compound; space group; system; functional; result
Zr₂Ti₂Cr₃N₇; R3m; S_N defect (site 4 of 7), 4.76% S doping; GGA-PBEsol; "lattice constant a 3.071 Å; lattice constant c 50.95 Å; mean distance from the doped site to its 6 nearest neighbours 2.344 Å; change in volume per atom 2.812 %"
L12 VPd₃; -; Y_Pd defect, 1 out of 24; r²SCAN; "lattice constant a 3.920 Å; mean distance from the doped site to its 12 nearest neighbours 2.857 Å; change in volume per atom 2.958 %"
Nb₄VC₂N₃; Amm2; -; r²SCAN; "lattice constant a 2.827 Å; lattice constant b 2.961 Å; lattice constant c 25.48 Å"
YSc4InN6; P3m1; -; r²SCAN; "lattice constant a 3.257 Å; lattice constant c 15.82 Å"